monoclinic ZrO2 in P21/c, Cu on Zr's site, charge 0, spin 1/2, about C1 symmetry, nucleus: Zr with 7 O at 2.05 to 2.28 Å, 2.11 Å from the atom with the most spin; r2SCAN on HSE06 geometries (remark: not checked against measurements); quadrupole coupling eQVzz/h of ⁹¹Zr: -20.2 MHz